Simulation summary

Si(111), with one H on each top Si atom, etch step H(g) → H (on the site's own Si), with the surface's Si-Si (the named bond) parted, which frees SiH2(OH)2 (the first reaction of H• near the Si-Si back bond of (*Si)SiH(OH)2), 1.15 nm² cell by HSE06-D3(BJ)//r²SCAN+rVV10 (remark: not checked against measurements) -> E_ads before reaction (negative = bound) 0.05 eV